Calculated properties

Q: What does r²SCAN+rVV10 give for KHg$_2$VBr$_8$ (#2)?
A: The net magnetic moment is 0.00 μB/atom.

Q: What does r²SCAN+rVV10 give for Ag$_3$Cr(NH$_3$)$_6$(CN)$_6$·2H$_2$O (#2)?
A: The electron mass (at 19° from [01−1]) is 3.1 m_e, the electron mass (at 22° from [111]) is 4.0 m_e and the electron mass (at 19° from the normal to the bc plane) is 12 m_e.

Q: What does r²SCAN+rVV10 give for CuSbTe (Pnma)?
A: The reflectance (450 nm) is 45 %, the reflectance (550 nm) is 41 %, the reflectance (633 nm) is 43 % and the reflectance (650 nm) is 42 %.

Q: What does r²SCAN+rVV10 give for dibasic lead sulfate (Pb$_3$O$_2$(SO$_4$)) (#11)?
A: The distance to the next valence band is 0.08 eV.